{"compound": "Si0.5Ge0.5(100) 2×1 with a single F bonded to each dimer atom", "system": "etch step (*Ge)2SiF2 + F2(g) → (*Ge)SiF3 + *GeF (F2 breaking the Si-Ge back bond; once the site has reacted with 1 F2), one Si at the site coordinated before the step to F at 1.58 and 1.59 Å and Ge at 2.37 and 2.37 Å, 1.22 nm² simulation cell", "method": "r2SCAN+rVV10", "remark": "not checked against measurements; one random arrangement of the alloy", "adsorption energy before reaction (negative if bound) [eV]": -0.19, "reaction energy (from the separated reactants to the product) [eV]": -7.06, "reaction energy (from the separated reactants to the product, at the best site found) [eV]": -7.24}
{"compound": "α-cristobalite SiO2(101) at a surface fluorine density of 4.9 nm⁻²", "system": "ligand transfer F* + SiCl3(CH3) → Cl* + SiFCl2(CH3), which hands Cl to a top Si atom (originally bonded to 3 O and 1 F), surface unit cell of 1.63 nm²", "method": "rev-vdW-DF2//r2SCAN+rVV10", "remark": "not checked against measurements", "adsorption energy before reaction (negative if bound) [eV]": -0.31, "reaction energy (from the separated reactants to the separated products) [eV]": 0.01, "reaction energy (from the separated reactants to the adsorbed products, before desorption) [eV]": -0.22, "desorption energy of the gaseous product [eV]": 0.23}
{"compound": "bare m-ZrO2(-111) surface", "system": "etch step HF(g) → F (on 1 Zr) + H (on 1 O) (HF splitting its H-F bond, starting over Zr and O), surface unit cell of 1.33 nm²", "method": "RPBE//r2SCAN+rVV10", "remark": "not checked against measurements", "adsorption energy before reaction (negative if bound) [eV]": 0.06, "reaction energy (from the separated reactants to the product) [eV]": -1.39}
{"compound": "clean GaN(0001)-2×2 with Ga adatoms", "system": "reaction AlCl3(g) → AlCl2* + Cl* (dissociative adsorption; AlCl2 goes to the Ga adatom and Cl to the Ga rest atom) at an adatom and the nearest rest atom (bare Ga and bare Ga), 1.05 nm² cell", "method": "HSE06-D3(BJ)//r2SCAN+rVV10", "remark": "not checked against measurements", "adsorption energy before reaction (negative if bound) [eV]": -2.81}
{"compound": "clean Si(001)-2×1 treated in a periodic cell of four dimers", "system": "reaction SiH2Cl2(g) → SiH2Cl* + Cl* (dissociative adsorption; the two halves go to facing atoms of two dimer rows) at whichever two nearby dimer atoms give the lowest path (bare Si and bare Si), surface cell area 1.18 nm²", "method": "RPBE//r2SCAN+rVV10", "remark": "not checked against measurements", "adsorption energy before reaction (negative if bound) [eV]": 0.10, "reaction energy (from the separated reactants to the product, at the best site found) [eV]": -1.55}
{"compound": "hydroxylated hexagonal-phase La2O3 (0001) (OH coverage = 10.0 nm⁻²)", "system": "reaction O-H* + AlCl3 → O-AlCl2* + HCl (first ligand exchange), surface cell area 1.20 nm²", "method": "RPBE//r2SCAN+rVV10", "remark": "not checked against measurements", "adsorption energy before reaction (negative if bound) [eV]": -2.07, "reaction energy (from the separated reactants to the separated products) [eV]": -1.65, "reaction energy (from the separated reactants to the adsorbed products, before desorption) [eV]": -1.69, "desorption energy of the gaseous product [eV]": 0.04}
{"compound": "otherwise adsorbate-free AlAs(110) surface", "system": "reaction AsH3(g) + CH3* → AsH2* + CH4(g) (exchange with a surface group; the molecule's H atom bonds to the surface group's C atom, and the rest of the molecule stays on the surface) at a surface Al atom, next to an H-covered As atom, in-plane cell area 1.36 nm²", "method": "RPBE//r2SCAN+rVV10", "remark": "not checked against measurements", "adsorption energy before reaction (negative if bound) [eV]": -0.28, "reaction energy (from the separated reactants to the separated products) [eV]": -0.36, "reaction energy (from the separated reactants to the adsorbed products, before desorption) [eV]": -0.20, "desorption energy of the gaseous product [eV]": -0.15}
{"compound": "MgO (100) surface, no adsorbates", "system": "ligand transfer O* + NbF5 → O-NbF4* + F*, which hands F to a top Mg atom (originally bonded to 5 O), surface unit cell of 1.41 nm²", "method": "ωB97M-V//r2SCAN+rVV10", "remark": "not checked against measurements", "adsorption energy before reaction (negative if bound) [eV]": -3.15, "reaction energy (from the separated reactants to the product) [eV]": -0.46}
{"compound": "AlN(10-10), with one NH2 on each top Al and one H on each top N", "system": "reaction N-H* + MoO2Cl2 → N-MoO2Cl* + HCl (first ligand exchange), 0.93 nm² cell", "method": "HSE06-D3(BJ)//r2SCAN+rVV10", "remark": "not checked against measurements", "adsorption energy before reaction (negative if bound) [eV]": -1.83, "reaction energy (from the separated reactants to the separated products) [eV]": -0.43, "reaction energy (from the separated reactants to the separated products, at the best site found) [eV]": -0.72, "reaction energy (from the separated reactants to the adsorbed products, before desorption) [eV]": -1.78, "desorption energy of the gaseous product [eV]": 1.35}
{"compound": "adsorbate-free anatase TiO2(101)", "system": "reaction Hf(NMe2)4 → Hf(NMe2)3* + NMe2* (dissociative adsorption), surface cell area 1.16 nm²", "method": "r2SCAN+rVV10", "remark": "not checked against measurements", "adsorption energy before reaction (negative if bound) [eV]": -3.65, "reaction energy (from the separated reactants to the product) [eV]": -2.97, "reaction energy (from the separated reactants to the product, at the best site found) [eV]": -3.58}
{"compound": "clean InP(110)", "system": "reaction H2S(g) → SH* + H* (dissociative adsorption; SH goes to the In atom and H to the P atom) at two top atoms that surface each other across a trough (bare In and bare P), 1.47 nm² cell", "method": "r2SCAN+rVV10", "remark": "not checked against measurements", "adsorption energy before reaction (negative if bound) [eV]": -0.89, "reaction energy (from the separated reactants to the product) [eV]": -0.94}
{"compound": "non-crystalline Si3N4 with surface concentrations [NH2] = 4.3 nm⁻² and [NH] = 4.3 nm⁻²", "system": "etch step (*N)2(*NH)Si(NH2) + HF(g) → (*N)2(*NH)SiF + NH3(g) (HF replacing NH2, with a neighbouring group of the surface as the proton's relay), at the Si atom initially coordinated to four N atoms at 1.71, 1.71, 1.81 and 1.85 Å, breaking the 1.71 Å bond, 1.16 nm² supercell", "method": "RPBE//r2SCAN+rVV10", "remark": "not checked against measurements; one patch of a glass that a learned potential made; one site of one small amorphous model; the surface is metastable, as it has a lower form", "adsorption energy before reaction (negative if bound) [eV]": -0.26}
{"compound": "H-covered 4H-SiC(000-1) with bilayer steps, apart from the reacting sites", "system": "reaction Si2H6(g) → SiH3* + SiH3* (dissociative adsorption; SiH3 goes to the C atom and SiH3 to the Si atom) at an atom of a step's edge and a top atom bonded to it (bare Si and bare C), surface cell area 2.62 nm²", "method": "HSE06-D3(BJ)//r2SCAN+rVV10", "remark": "not checked against measurements", "adsorption energy before reaction (negative if bound) [eV]": -0.85, "reaction energy (from the separated reactants to the product, at the best site found) [eV]": -3.33}
{"compound": "amorphous AlOF (a-AlOF)", "system": "ligand transfer F* + HCl → Cl* + HF, which hands Cl to a top Al atom (originally bonded to 4 F and 2 O), surface unit cell of 1.39 nm²", "method": "rev-vdW-DF2//r2SCAN+rVV10", "remark": "not checked against measurements; one site of one small amorphous model; the starting site has a lower form", "adsorption energy before reaction (negative if bound) [eV]": -0.50, "reaction energy (from the separated reactants to the separated products) [eV]": 0.32, "reaction energy (from the separated reactants to the adsorbed products, before desorption) [eV]": -0.07, "desorption energy of the gaseous product [eV]": 0.39}
{"compound": "Ge(111) with a single hydrogen atom chemisorbed on each first-layer germanium atom", "system": "etch step (*Ge)3GeH + HBr(g) → (*Ge)2GeHBr + *GeH (HBr breaking the Ge-Ge back bond), 1.25 nm² supercell", "method": "HSE06-D3(BJ)//r2SCAN+rVV10 with a ωB97M-V cluster correction", "remark": "not checked against measurements", "adsorption energy before reaction (negative if bound) [eV]": -0.15, "reaction energy (from the separated reactants to the product) [eV]": 0.17}
{"compound": "bare rutile SnO2(110)", "system": "reaction SiMe3(NMe2) → SiMe3* + NMe2* (dissociative adsorption), 1.29 nm² cell", "method": "RPBE//r2SCAN+rVV10", "remark": "not checked against measurements; sensitive to the slab's thickness", "adsorption energy before reaction (negative if bound) [eV]": 0.33}